Q: What does GW (G₀W₀@HSE06) give for Cl12CsGa3Te8 in P1, #1 (start: HSE06)?
A: The calculated electronic band gap is 2.37 eV.